According to HSE, BeAg2SnS4 [#121] has a ΔHf of -0.51 eV/atom.

According to MS-PBEl, BaSrPb [#216] has a ΔHf of -0.55 eV/atom.

According to GGA-PBEsol, Cd5HgSe4Te2 [#156] has a C44 of 11.85 GPa, a νH of 0.367, a longitudinal wave speed cL in a polycrystal of 3.275 km s⁻¹, a polycrystalline shear wave velocity of 1.502 km s⁻¹ and a ΘD (elastic) of 161.8 K.

According to r²SCAN, Gd5ScTeO12 [#1] has a B0 of 147 GPa.

At the r²SCAN level, Cs2PdH4 [P42/mnm] shows a mean atomic volume of 24.5 Å3/atom.

At the rVV10 level, TiF [R-3m] shows a mean atomic volume of 13.4 Å3/atom.

At the DFT-LDA level, Li3NbO4 [#12] shows a ΔHf of -2.68 eV/atom.

According to BEEF-vdW, Ti3GeO8 [Pmmm] has a mean atomic volume of 10.6 Å3/atom.